compound & symmetry & case & method & remark & result \\
\hline
AlH$_2$ adsorbed on the Cu(111) surface & - & - & optB88-vdW//rev-vdW-DF2 & the same calculation in rev-vdW-DF2 missed its lab check; some starts fell apart, so it may be short-lived & formation energy referenced to solid aluminum and H$_2$ gas -0.33 eV \\
diamond cubic Si & Fd$\bar{3}$m & oxygen interstitial defect next to a substitutional zinc impurity (O$_{\mathrm{i}}$–Zn$_{\mathrm{Si}}$), ground-state configuration in each charge state & HSE06 & the pair may not be bound & lowest principal value of the defect elastic dipole, q = -2, Fermi energy at the valence-band maximum (expansion positive) 3.6 eV; middle eigenvalue of the elastic dipole tensor, charge state -2, E$_F$ at the valence band maximum (positive for lattice expansion) 3.6 eV; maximum principal elastic dipole, charge -2, E$_F$ − E$_{VBM}$ = 0 (positive for expansion) 16.8 eV \\
rutile SnO$_2$ & - & platinum replacing tin (PtSn), charge state 0, orientational average & HSE06 (partly with r2SCAN force constants) + T-matrix and Boltzmann transport & the same calculation in r2SCAN missed its lab check & defect concentration for a 10% reduction in lattice thermal conductivity at 300 K 9.4e+19 cm^-3 \\
gas-phase electron-impact dissociative ionization GeH$_2$(NH$_2$)$_2$ + e⁻ → H⁺ + GeH(NH$_2$)$_2$ + 2e⁻ & - & - & CCSD(T)//ωB97X-D3(BJ) & not checked against measurements & minimum energy thermochemically required for the reaction at 0 K 17.11 eV \\
gaseous TeBr3 & - & name: tellurium tribromide & ωB97M-V//ωB97X-D3(BJ) & - & Br 4p contribution to the hole orbital after ionisation without geometry relaxation 49 %; Te 5p contribution to the hole orbital after ionisation without geometry relaxation 47 %; root-mean-square radius of the orbital emptied on vertical ionisation 2.3 Å \\
cyclo[C(CHCH$_2$)CHCHCHCH] surface species on ruthenium (10$\bar{1}$1) & - & - & RPBE//rev-vdW-DF2 & the same calculation in rev-vdW-DF2 missed its lab check & formation energy relative to CH$_4$(g) and H$_2$(g) 7.38 eV \\
zb-Zn$_{0.67}$Mg$_{0.33}$O:Be with Be on 8.33% of cation sites & - & no applied stress, one SQS realization with cell contents Zn$_{28}$Mg$_{16}$Be$_4$O$_{48}$ & r2SCAN & not checked against measurements & a-axis length 4.488 Å \\
Mo$_3$Al & Pm$\bar{3}$n & Cl substituting for Mo in an off-center position & RPBE + defect scattering theory & not checked against measurements & residual resistivity per atomic percent in the dilute limit 38.3 μΩ cm per at.% \\
bare (110) face of tungsten & - & reaction C5H13O2Si* + H2O → C5H14O2Si + OH* at a full inhibitor layer of trimethoxy(propyl)silane (bound by Si(nPr)(OMe)3 → SiC5H13O2* + CH2O* + ½ H2; 2.0 per nm²), 10 Pa gas pressure, 1.48 nm² cell & transition-state theory on r2SCAN+rVV10 & this method missed its lab check on layers' densities and losses; a higher saddle may lie on the way; the loss may only thin the layer; the reference surface relaxed to a lower form & common logarithm of the net per-site reaction rate in s⁻¹ at 150 °C, competition from other reactions ignored -0.1; common logarithm of the net per-site reaction rate in s⁻¹ at 250 °C, competition from other reactions ignored 1.7; common logarithm of the net per-site reaction rate in s⁻¹ at 350 °C, competition from other reactions ignored 2.4; common logarithm of the net per-site reaction rate in s⁻¹ at 450 °C, competition from other reactions ignored 2.3 \\
gas-phase ion-pair dissociation e⁻ + PbI$_3$ → PbI$_2$⁺ (rearranged) + I⁻ + e⁻ & - & - & B2GP-PLYP-D3(BJ)//ωB97X-D3(BJ) & not checked against measurements & minimum energy thermochemically required for the reaction at 0 K 6.27 eV \\
α-Al$_2$O$_3$ & - & carbon replacing oxygen (CO), charge state -2 & r2SCAN & such values missed their lab check, which had only other elements & initial-state Al 2p BE shift vs. pristine bulk (one atom, 0.4 Å from defect center) -1.29 eV; initial-state Al 2p BE shift vs. pristine bulk (one atom, 2.3 Å from defect center) -1.49 eV; initial-state Al 2p BE shift vs. pristine bulk (one atom, 2.5 Å from defect center) -1.68 eV; initial-state Al 2p BE shift vs. pristine bulk (one atom, 2.6 Å from defect center) -1.50 eV; initial-state Al 2p BE shift vs. pristine bulk (one atom, 3.5 Å from defect center) -1.22 eV; initial-state Al 2p BE shift vs. pristine bulk (one atom, 3.9 Å from defect center) -1.38 eV \\
one Mn atom on free-standing pristine monolayer h-BN, at 4% biaxial tension & - & - & rev-vdW-DF2 on r2SCAN+rVV10 geometries & not checked against measurements; assumes that the spin changes freely & cross-layer diffusion barrier starting at the landing site 4.50 eV \\
single N-for-O substitution in amorphous-phase In$_2$O$_3$ & - & at the position of a host O atom formerly bound to In (2.04 Å), In (2.05 Å) and In (2.10 Å) & HSE06 (relaxed in HSE06) & a learned potential made the glass; not checked against measurements, and a related check on crystals missed; the RPA puts such levels lower in energy; one site in one model; may include the glass's own relaxation & (+/-) charge transition level below the CBM 0.12 eV \\
the gas-phase oxidative addition Ru(PhEt) + SiH2Cl2 → Ru(SiH2Cl)(PhEt)Cl & - & PhEt: ethylbenzene & ωB97M-V//ωB97X-D3(BJ) (ωB97X-V for some structures) & this method missed its lab check on transition metals' reaction enthalpies & enthalpy change of the reaction at 298 K -203.3 kJ/mol; reaction Gibbs energy Δ$_r$G at 100 °C and 1 bar -131.0 kJ/mol; reaction Gibbs energy Δ$_r$G at 200 °C and 1 bar -111.1 kJ/mol; reaction Gibbs energy Δ$_r$G at 300 °C and 1 bar -91.4 kJ/mol; reaction Gibbs energy Δ$_r$G at 400 °C and 1 bar -71.8 kJ/mol \\
NiCl2(10-14) & - & reaction Ni(C2H5)* + Cl* → Ni vacancy + NiCl(C2H5)(g) at a top Ni atom (originally bonded to 5 Cl), 1.44 nm² cell & r2SCAN+rVV10 & not checked against measurements; another spin state is close in energy & energy cost of releasing the etch product from the surface into the gas phase 2.57 eV \\
gaseous Co(NH2)2 & - & name: diamidocobalt & r2SCAN-D4//ωB97X-D3(BJ) & not checked against measurements & vertical IP 7.81 eV; first adiabatic ionization energy 7.58 eV; adiabatic electron affinity (AEA) 1.02 eV; VDE (anion) 1.22 eV \\
clean C54-TiSi$_2$(001) & - & surface Ti atom (bonded to 5 Si, and to Cl of the adsorbate; 0.1 Å above the adsorbate-free surface's top heavy atom) beside adsorbed atomic Cl, areal coverage of 0.64 per square nanometer & r2SCAN ΔSCF on r2SCAN+rVV10 geometries & its lab check passed, but had no case like this; the thin slab distorts; the surface is metastable, as it has a lower form; includes a rearrangement of the slab; a bond of the surface opens & titanium 2p3/2 core-electron binding energy shift (ΔCEBE) from the same level in the substrate 0.79 eV; initial-state component of the Ti 2p3/2 binding energy shift with respect to the substrate line 1.13 eV; final-state contribution to the Ti 2p3/2 core-level shift relative to the substrate peak -0.34 eV \\
the first intermediate in the aqueous cleavage of the Ge-O bond of GeF3-OGe(OH)3 (a cluster model of GeO2) by F⁻ & - & 3 further explicit waters, etchant at 1 mol/L, associative path; at this point: adduct & ωB97M-V/SMD//B3LYP-D4 & - & Ge(central)–O(leaving) Wiberg index 0.75; net atomic charge of the germanium centre from intrinsic atomic orbitals 1.91 e; partial charge on the leaving oxygen from intrinsic atomic orbital analysis -0.94 e \\
GaAs & P6$_3$mc & four-layer cubic inclusion on (0001), two interfaces together, periodic repeat of 59 Å & r2SCAN & not checked against measurements; a shift away from the gap comes only from the repetition & calculated band gap reduction 0.008 eV; valence-band offset relative to the perfect crystal (positive when the edge is higher) -0.011 eV; conduction-band-edge shift with respect to the defect-free crystal, ΔE$_{CBM}$ -0.019 eV \\
a-GaZnO (Ga:Zn = 2:1) & - & O atom (neighbours Ga at 1.87 Å (which has 4 O), Zn at 2.00 Å (4 O), Ga at 2.03 Å (5 O), Zn at 2.04 Å (6 O); 2.36 Å from the defect) at interstitial H (charge 0; as H on metal; nearest metals Zn at 1.7 Å, Ga at 1.9 Å, Ga at 2.6 Å, Zn at 2.8 Å and Ga at 3.4 Å) & HSE06 on r2SCAN geometries & a learned potential made the glass; the structure isn't a minimum in HSE06; this form is never the stable one in HSE06 & ¹⁷O a$_{iso}$ -35.4 MHz; ¹⁷O hyperfine coupling A$_{xx}$ (smallest-magnitude principal value) -16.6 MHz; principal value of A(¹⁷O) with the second-largest magnitude -16.9 MHz; ¹⁷O HFC tensor principal value of greatest magnitude -72.8 MHz \\
reaction Ir(MeCp)(cod)* + H* → Ir(cod)* + MeCpH* on Ir(111) & - & MeCpH: 1-methylcyclopentadiene, cod: 1,5-cyclooctadiene & rev-vdW-DF2 & this method puts whole depositions too far uphill & Δ$_r$E for separately adsorbed species -2.48 eV \\
wurtzite-structure Al$_{0.75}$Sc$_{0.25}$N with 8.33% of its cation sites occupied by Ga & - & (0001) growth plane, -3% biaxial strain, disorder represented by a single quasi-random Al$_{32}$Sc$_{12}$Ga$_4$N$_{48}$ supercell & r2SCAN+rVV10 & - & average Bader charge of Al 2.50 e; average Bader charge of Ga 1.64 e; average Bader charge of Sc 1.87 e; average Bader charge of N -2.27 e \\
the aqueous cleavage of the Mo-O bond of MoO2(OH)-OMoO2OH (a cluster model of MoO3) by HO2⁻ (keeping its O-O bond) & - & 3 further explicit waters, etchant at 1 mol/L, a path on which the metal first binds the new group & r2SCAN-D4/SMD//B3LYP-D4 & this method missed its lab check; includes the metal's uptake of water; the metal may hold too few waters; forms with a further bridge, which can be much lower, were left out & ΔG(separated reactants → reactant complex) at 25 °C -100.4 kJ/mol; Gibbs energy change at 25 °C from the separated reactants to the first intermediate (bond uncleaved, metal bearing a new group other than water) -89.8 kJ/mol; ΔG(separated reactants → TS2) at 25 °C (H transfer) -83.2 kJ/mol; ΔG of the second intermediate vs. separated reactants (bond intact, new ligand other than H2O on the metal, 25 °C) -127.7 kJ/mol; Gibbs energy ΔG of the post-reactive complex relative to the reactants at infinite separation (25 °C) -101.3 kJ/mol \\
dimerized Ge(100)-(2×1) surface saturated with one H atom per dimer atom & - & reaction BuSH → SBu* + H* (by S-H scission; BuSH = butanethiol), 10 Pa gas pressure, 1.28 nm² cell & transition-state theory on optB88-vdW//r2SCAN+rVV10 & r2SCAN+rVV10 missed its lab check on sticking probabilities & Arrhenius activation energy of the reaction from the adsorbed state at 250 °C 1.13 eV; base-10 logarithm of the unimolecular rate constant from the adsorbed state in s⁻¹ at 250 °C 1.3; base-10 logarithm of the reverse rate coefficient in s⁻¹ at 250 °C 1.8; log10(r$_{fwd}$ / s⁻¹) per site at 250 °C, reverse reaction neglected -7.1 \\
the gas-phase dissociative ionization e⁻ + MoF2Cl2 → MoF2Cl⁺ + Cl + 2 e⁻ & - & - & PBE0-D3(BJ)//ωB97X-D3(BJ) & not checked against measurements & minimum energy thermochemically required for the reaction at 0 K 12.60 eV \\
oxygen interstitial in a-InGaZnO$_4$ & - & at a site where it rests at charge 0 as a peroxide ion, with O bonded to Ga at 1.85 Å, In at 2.28 Å, In at 2.29 Å, and O bonded to Zn at 1.96 Å, In at 2.22 Å, Fermi level at the conduction band minimum, against ½O2 & r2SCAN & a learned potential made the glass; not checked against measurements, and a related check on crystals missed; one site in one model & formation energy of the defect in the 0 charge state 1.15 eV; formation energy of the defect in the -2 charge state -0.55 eV \\
amorphous SiO2 on amorphous InGaZnO4 & - & Zn atom (bonded to 1 H at 1.90 Å and 3 O at 1.91 to 1.99 Å; bonded to the added H; 1.1 Å into the amorphous InGaZnO4 from the interface) at an O vacancy with added H (charge +1; 0.4 Å into the amorphous SiO2 from the interface) in a stack & r2SCAN ΔSCF on HSE06 geometries & atoms' shifts narrowly missed their lab check; one small model of the interface & Zn 2p chemical shift relative to the same atom in the absence of the defect 0.74 eV \\
a-GaZnO (Ga:Zn = 1:2) & - & O atom (bonded to 4 Zn; 3.58 Å from the defect) at an O vacancy (charge 0; the missing O was bonded to 2 Ga and 1 Zn; nearest metals Ga at 1.6 Å, Ga at 1.6 Å, Zn at 2.9 Å, Zn at 3.4 Å and Zn at 3.4 Å) & HSE06 on r2SCAN geometries & such values missed their lab check; a learned potential made the glass; includes a lasting rearrangement of the glass & C_Q(¹⁷O) -1.93 MHz \\
gaseous Mo(NtBu)F & - & name: (tert-butylimido)fluoromolybdenum & ωB97M-V//ωB97X-D3(BJ) & - & ground-state 2S + 1 value 4 \\
hydroxylated monoclinic ZrO2(-111), with 4.5 bridging OH per nm² & - & reaction O-[C4H12NSi]* + MoO2Cl2 → O-MoOCl2(O[C4H12NSi])* at a full inhibitor layer of bis(dimethylamino)dimethylsilane (bound by SiMe2(NMe2)2 + H* → SiC4H12N* + C2H7N; 2.3 per nm²), 1.33 nm² cell & r2SCAN+rVV10 & the reference layer relaxed to a lower form & shorter reacting Si-O distance at the transition state 1.79 Å; longer reacting Si–O bond distance at the saddle point 1.94 Å; length of the reacting Mo–O bond in the transition-state structure 2.00 Å \\
an adlayer of NH3 on Mo/N-terminated β-Mo2N(001) & - & 1.08 nm² cell & r2SCAN+rVV10//rev-vdW-DF2 & not checked against measurements & adsorption energy per adsorbate averaged over the adlayer, 0.9 per square nanometre, negative if bound -1.35 eV; adsorption energy per adsorbate averaged over the adlayer, 3.7 per square nanometre, negative if bound -1.22 eV; adsorption energy per adsorbate averaged over the adlayer, 5.6 per square nanometre, negative if bound -1.10 eV; adsorption energy per adsorbate averaged over the adlayer, 7.4 per square nanometre, negative if bound -1.01 eV; adsorption energy per adsorbate averaged over the adlayer, 8.3 per square nanometre, negative if bound -0.97 eV \\
zincblende Si$_{0.5}$Ge$_{0.5}$ & F$\bar{4}$3m & silicon–germanium divacancy (VSi–VGe), an ordered alloy, charge -3, spin 1/2, about C1 symmetry, nucleus: Si with 4 Ge at 2.41 to 2.45 Å, 5.57 Å from the atom with the most spin & PBEsol on HSE06 geometries & sensitive to the k-mesh & spin density integrated over the atom's Voronoi cell 0.016 electrons \\